{"compound": "WSeTe", "system": "sheet, two layers, parallel, Se over a hollow", "method": "r²SCAN+rVV10", "remark": "doubtful", "ionization potential (IP) [eV]": 4.05}